Computed values

According to PBEsol, CrFe [P4/mmm] (SL with (m, n) = (3, 3)) has an orientationally averaged ρλ figure of merit of 9.742 10⁻¹⁶ Ω m², a basal-plane resistivity scaling figure of merit (ρ0λ) of 8.697 10⁻¹⁶ Ω m² and a ρ0 × λ (∥ c) of 12.82 10⁻¹⁶ Ω m².
At the PBE level, CuIr [P4/nmm] (SL with (m, n) = (2, 2)) shows an orientationally averaged ρλ figure of merit of 10.06 10⁻¹⁶ Ω m², a basal-plane resistivity scaling figure of merit (ρ0λ) of 9.518 10⁻¹⁶ Ω m², a ρ0 × λ (∥ c) of 11.35 10⁻¹⁶ Ω m², a Hill-averaged Poisson ratio of 0.292, a vL (polycrystal) of 4.685 km s⁻¹ and a transverse sound velocity vt of the polycrystalline aggregate of 2.537 km s⁻¹.